Computed values

At the PBE level, trigonal CdHg2STe2 (space group P3m1) shows a cell volume per atom of 33 Å³/atom.
According to PBE, AlGaP2 (space group P-4m2) (2 + 2 superlattice) has a cell volume per atom of 21 Å³/atom.
At the PBEsol level, orthorhombic Mg2CdAsP (space group Pmm2) (periodic 1/1 multilayer) shows a cell volume per atom of 20 Å³/atom.
At the rev-vdW-DF2 level, monoclinic Sn2Ge2SSeTe2 (space group Pm) (periodic 2/2 multilayer) shows a cell volume per atom of 27 Å³/atom.
According to MACE-MPA-0 (machine-learned potential), trigonal Co3Ni3N2 (space group P321) (periodic 1/1 multilayer) has a cell volume per atom of 9 Å³/atom.
At the PET-OMat-S (machine-learned potential) level, orthorhombic TiW2 (space group Fmmm) shows a cell volume per atom of 16 Å³/atom.
At the WC level, trigonal In6AsPSb4 (space group P3m1) (periodic 2/2 multilayer) shows a cell volume per atom of 32 Å³/atom.
At the PBEsol level, tetragonal GeSiO4 (space group I41md) shows a cell volume per atom of 9 Å³/atom.